{"formula": "B2 ZrOs", "xc": "r2SCAN", "magnetic moment [μB/atom]": 0.00}
{"formula": "inverse perovskite Er₃InN", "xc": "r2SCAN", "remark": "4f moments left out", "magnetic moment [μB/atom]": 0.00}